Simulation summary

periodic (101) heterostructure of rutile-structured TiO2 and SiO2, (m, n) = (1, 1) cation planes, stress σ = 0, SG P21, ideal rutile basis / DFT (LDA) (remark: the same calculation in PBEsol on the r2SCAN+rVV10 structure missed its lab check) / ion-clamped dielectric constant in the a direction: 5.54 / ε∞ along b: 5.53 / optical permittivity ε∞ along c: 6.26
perovskite modification of SrTiO3, (001) film at +3% biaxial strain, space group Ima2, pseudocubic axes a ≤ b / PBEsol on r2SCAN+rVV10 geometries (remark: this method missed its lab check) / ion-clamped dielectric constant in the a direction: 5.46 / ε∞ along b: 5.46 / optical permittivity ε∞ along c: 5.95
anatase TiO2 with 1 Y for Ti and 1 interstitial Li in 8 formula units, lowest arrangement found, stress-free, space group P1, the ideal anatase cell's axes a ≤ b / DFT-PBEsol (remark: the same calculation in PBEsol on the r2SCAN+rVV10 structure missed its lab check; functionals give different space groups) / ion-clamped dielectric constant in the a direction: 6.04 / ε∞ along b: 5.96 / optical permittivity ε∞ along c: 5.50
anatase-phase TiO2 with 2 Al substituted for Ti and 1 O atom removed in a cell of 8 formula units, lowest arrangement found, (101) film at +2% biaxial strain, space group P-1, the ideal anatase cell's axes / DFT-PBEsol (remark: the same calculation in PBEsol on the r2SCAN+rVV10 structure missed its lab check; for one orientation of the dopants) / ion-clamped dielectric constant in the a direction: 5.48 / ε∞ along b: 5.36 / optical permittivity ε∞ along c: 5.44